DFT results

Crystal	System	Method	Wiberg bond order from Cd to the ligand's ring N	Lowest Wiberg bond order from Cd to water	Highest Wiberg bond order from Cd to water
Cd(C$_{6}$H$_{5}$N$_{3}$)(H$_{2}$O)$_{5}$²⁺ (aq)	octahedral, singlet, ligand bound by 1 ring N, protonated at ring N; ligand, in any protonation state: benzotriazole	ωB97M-V/SMD//B3LYP-D4 with no outer waters	0.16	0.09	0.11
Cd(C$_{3}$H$_{4}$N$_{2}$)(H$_{2}$O)$_{5}$²⁺ (aq)	octahedral, singlet, ligand bound by 1 ring N, protonated at ring N; ligand, in any protonation state: pyrazole	ωB97M-V/SMD//B3LYP-D4 with no outer waters	0.18	0.08	0.11